At the HSE06 + Boltzmann transport with a constant mean free path level, Nb2Be17 in R-3m (r2SCAN structure) (remark: the same calculation in r2SCAN missed its lab check) shows an apparent Hall density at T = 295 K based on the magnitude of the average R$_{H}$ of 2.08 ×10²² cm⁻³ and a 295 K Hall mobility per nm of MFP of 1.97 cm²/(V s). According to HSE, Ni on Ga's site in wurtzite GaN in P63mc (charge 0, spin 3/2, about C3v symmetry, nucleus: Ga with 4 N at 1.94 to 1.95 Å, 3.18 Å from the atom with the most spin, mean of 6 alike) (remark: the isotropic part lacks core polarization) has a ⁶⁹Ga principal hyperfine coupling constant (smallest in magnitude) of -0.85 MHz, an intermediate-magnitude principal value of the ⁶⁹Ga hyperfine tensor of -2.87 MHz and a largest-magnitude principal value of the ⁶⁹Ga hyperfine tensor of -4.00 MHz. At the r2SCAN on r2SCAN+rVV10 geometries level, the reaction Si-O + H2 → Si-H + H-O of one molecule with one Si-O bond in HfSiO$_{4}$ (amorphous) (for one 1.62 Å Si–O bond chosen for a low-energy transition state, attacked Si bonded to 4 O, leaving O bonded to 1 Si and 2 Hf at 98° and 155° to that bond) (remark: barely checked against measurements; a learned potential made the glass; other bonds change too; probably about 0.2 eV too low, to judge by coupled cluster on molecules; the search is unsure in glasses with a metal; the attacked bond doesn't fully break) shows an E$_{TS}$ (vs. free gas + empty glass) of 1.58 eV and an E$_{a}$ (from the molecule's lowest state next to the bond) of 1.28 eV. At the one-shot HSE06 on r2SCAN+rVV10 orbitals and geometries level, a freestanding anatase (I41/amd) TiO$_{2}$ (101) slab with 4 cation layers (lateral cell dimensions optimized, as-cut areas used, no adsorbates) (remark: not checked against measurements; these methods wrongly put other TiO2 phases below rutile) shows an excess energy over the rutile-type (P42/mnm) bulk crystal of 76.6 meV per cation and a parent-crystal energy referenced to the bulk P42/mnm rutile phase of -90.5 meV per cation.